{"compound": "Ag2In3", "space_group": "P-3m1", "system": "(10-10) surface, 12.2 Å film", "method": "DFT-PBEsol", "average distance from each atom to its closest neighbor [Å]": 2.812, "slab thickness d between the centres of the outermost atoms [Å]": 10.90, "minimum atomic pair distance r_min [Å]": 2.760}
{"compound": "TiSnS4", "space_group": "P2/m", "system": "sheet, 2 layers", "method": "PBE+D3(BJ)", "average distance from each atom to its closest neighbor [Å]": 2.464, "vertical height h between the lowest and highest atoms [Å]": 8.588, "average interlayer spacing [Å]": 5.663}
{"compound": "Pb3SnO4", "space_group": "I4mm, #107", "system": "free-standing 2D crystal, 2 layers thick", "method": "rVV10", "average distance from each atom to its closest neighbor [Å]": 2.294, "vertical height h between the lowest and highest atoms [Å]": 7.578, "average interlayer spacing [Å]": 5.105}
{"compound": "NbTiGe4", "space_group": "F222, #22", "system": "(110) slab, d_slab = 8.7 Å", "method": "DFT-PBE", "average distance from each atom to its closest neighbor [Å]": 2.609, "slab thickness d between the centres of the outermost atoms [Å]": 7.886, "minimum atomic pair distance r_min [Å]": 2.553}
{"compound": "zinc-blende InP", "space_group": "F-43m", "system": "(110) surface, 16.7 Å film", "method": "DFT-PBEsol", "average distance from each atom to its closest neighbor [Å]": 2.528, "slab thickness d between the centres of the outermost atoms [Å]": 15.02, "minimum atomic pair distance r_min [Å]": 2.508}
{"compound": "Sr3As4", "space_group": "Fdd2, #43", "system": "(010) slab, d_slab = 8.9 Å", "method": "DFT-PBEsol", "average distance from each atom to its closest neighbor [Å]": 2.753, "slab thickness d between the centres of the outermost atoms [Å]": 7.274, "minimum atomic pair distance r_min [Å]": 2.470}
{"compound": "CdInAlO4", "space_group": "R3m", "system": "(11-20) surface, 6.7 Å film", "method": "DFT-PBE", "average distance from each atom to its closest neighbor [Å]": 1.977, "slab thickness d between the centres of the outermost atoms [Å]": 5.760, "minimum atomic pair distance r_min [Å]": 1.789}
{"compound": "SiS2 (silicon disulfide)", "space_group": "P2_1/c, #14", "system": "free-standing 2D crystal, 2 layers thick", "method": "PBE+D3(BJ)", "average distance from each atom to its closest neighbor [Å]": 2.139, "vertical height h between the lowest and highest atoms [Å]": 9.196, "average interlayer spacing [Å]": 6.048}
{"compound": "ordered CuTe0.5Se0.5", "space_group": "P-6m2, #187", "system": "(11-20) slab, d_slab = 10.1 Å", "method": "DFT-PBE", "average distance from each atom to its closest neighbor [Å]": 2.469, "slab thickness d between the centres of the outermost atoms [Å]": 9.643, "minimum atomic pair distance r_min [Å]": 2.331}
{"compound": "AgCuS (silver copper sulfide)", "space_group": "Pnma, #62", "system": "(010) slab, d_slab = 7.9 Å", "method": "DFT-PBEsol", "average distance from each atom to its closest neighbor [Å]": 2.259, "slab thickness d between the centres of the outermost atoms [Å]": 6.755, "minimum atomic pair distance r_min [Å]": 2.133}
{"compound": "Hf5C2N3", "space_group": "R-3m, #166", "system": "(100) slab, d_slab = 5.6 Å", "method": "DFT-PBE", "average distance from each atom to its closest neighbor [Å]": 2.070, "slab thickness d between the centres of the outermost atoms [Å]": 4.625, "minimum atomic pair distance r_min [Å]": 2.009}
{"compound": "CdMnTe2", "space_group": "P3m1", "system": "(11-20) surface, 9.0 Å film", "method": "DFT-PBEsol", "remark": "not the ground state", "average distance from each atom to its closest neighbor [Å]": 2.689, "slab thickness d between the centres of the outermost atoms [Å]": 7.303, "minimum atomic pair distance r_min [Å]": 2.641}
{"compound": "MoCrCN", "space_group": "P3m1, #156", "system": "(11-20) slab, d_slab = 8.4 Å", "method": "DFT-PBE", "remark": "doubtful", "average distance from each atom to its closest neighbor [Å]": 1.988, "slab thickness d between the centres of the outermost atoms [Å]": 6.942, "minimum atomic pair distance r_min [Å]": 1.860}
{"compound": "ordered TaW0.5Mo0.5", "space_group": "Immm, #71", "system": "(010) slab, d_slab = 9.2 Å", "method": "DFT-PBEsol", "average distance from each atom to its closest neighbor [Å]": 2.714, "slab thickness d between the centres of the outermost atoms [Å]": 6.912, "minimum atomic pair distance r_min [Å]": 2.678}
{"compound": "alpha-quartz BeF2", "space_group": "P3121", "system": "(0001) surface, 5.3 Å film", "method": "DFT-r2SCAN", "remark": "doubtful", "average distance from each atom to its closest neighbor [Å]": 1.469, "minimum atomic pair distance r_min [Å]": 1.403}
{"compound": "CoFeMn", "space_group": "P3m1, #156", "system": "(11-20) slab, d_slab = 4.8 Å", "method": "DFT (LDA)", "remark": "doubtful", "average distance from each atom to its closest neighbor [Å]": 2.259, "slab thickness d between the centres of the outermost atoms [Å]": 3.297, "minimum atomic pair distance r_min [Å]": 2.249}
{"compound": "BaSeS3", "space_group": "P21/m", "system": "(001) surface, 20.4 Å film", "method": "DFT-PBEsol", "average distance from each atom to its closest neighbor [Å]": 2.405, "slab thickness d between the centres of the outermost atoms [Å]": 18.67, "minimum atomic pair distance r_min [Å]": 2.178}
{"compound": "InSc2N3", "system": "film with its surfaces parallel to the (001) planes, ~10 Å slab cut parallel to {110} of the cubic parent structure, with Al occupying the outermost Sc sites", "method": "DFT-PBEsol", "average distance from each atom to its closest neighbor [Å]": 2.064, "vertical height h between the lowest and highest atoms [Å]": 7.806, "minimum distance d_min from a substitution site to any atom in the rest of the slab [Å]": 1.962}
{"compound": "ZnLi2Ge", "space_group": "F-43m, #216", "system": "(110) slab, d_slab = 8.6 Å", "method": "DFT-PBEsol", "average distance from each atom to its closest neighbor [Å]": 2.556, "slab thickness d between the centres of the outermost atoms [Å]": 7.675, "minimum atomic pair distance r_min [Å]": 2.488}
{"compound": "GaRhHf", "space_group": "P-62m, #189", "system": "(10-10) slab, d_slab = 12.5 Å", "method": "DFT-PBE", "average distance from each atom to its closest neighbor [Å]": 2.639, "slab thickness d between the centres of the outermost atoms [Å]": 10.73, "minimum atomic pair distance r_min [Å]": 2.592}
{"compound": "Ca2PtZn", "space_group": "Amm2", "system": "(010) surface, 4.2 Å film", "method": "DFT-PBE", "average distance from each atom to its closest neighbor [Å]": 2.701, "slab thickness d between the centres of the outermost atoms [Å]": 3.083, "minimum atomic pair distance r_min [Å]": 2.538}
{"compound": "Al2S3 (aluminum sulfide)", "space_group": "R-3c, #167", "system": "(10-11) slab, d_slab = 7.5 Å", "method": "DFT-PBE", "average distance from each atom to its closest neighbor [Å]": 2.352, "slab thickness d between the centres of the outermost atoms [Å]": 5.505, "minimum atomic pair distance r_min [Å]": 2.321}
{"compound": "RuNaO2", "space_group": "R-3m, #166", "system": "(11-20) slab, d_slab = 4.7 Å", "method": "DFT-PBE", "average distance from each atom to its closest neighbor [Å]": 2.061, "slab thickness d between the centres of the outermost atoms [Å]": 3.691, "minimum atomic pair distance r_min [Å]": 1.945}
{"compound": "ordered PtTe0.75S0.25Se", "system": "free-standing 2D crystal", "method": "DFT-PBEsol", "average distance from each atom to its closest neighbor [Å]": 2.504, "vertical height h between the lowest and highest atoms [Å]": 2.773, "lattice parameter a [Å]": 7.547, "mean S–neighbor distance (3 nearest neighbors) [Å]": 2.385, "mean Te–neighbor distance (3 nearest neighbors) [Å]": 2.629}